Computed values

gaseous Zr(OMe)2, name: dimethoxozirconium
functional: G0W0@ωB97X-D3(BJ)//ωB97X-D3(BJ)
remark: not checked against measurements; a ground state's spin is unsure; spin-contaminated
binding energy of occupied level 1, counted from the highest, with levels of like energy grouped: 6.0 eV
binding energy of occupied level 2, counted from the highest, with levels of like energy grouped: 10.8 eV
binding energy of occupied level 3, counted from the highest, with levels of like energy grouped: 11.2 eV
binding energy of occupied level 4, counted from the highest, with levels of like energy grouped: 14.8 eV
binding energy of occupied level 5, counted from the highest, with levels of like energy grouped: 15.6 eV
binding energy of occupied level 6, counted from the highest, with levels of like energy grouped: 15.6 eV

reaction of [Ge(C$_3$H$_2$O$_4$)(OH)$_3$(H$_2$O)]⁻ with C$_3$H$_4$O$_4$ in water to give [Ge(C$_3$H$_2$O$_4$)$_2$(OH)(H$_2$O)]⁻ and 2 H$_2$O, ligand, in any protonation state: malonate
functional: ωB97M-V/SMD//B3LYP-D4 with 12 explicit outer waters
remark: not checked against measurements, and ωB97M-V/SMD's mean absolute error on binding constants is 2.5 log units
common logarithm of the reaction equilibrium constant at 25 °C: 6.2
standard molar Gibbs energy of reaction at 25 °C: -35.2 kJ/mol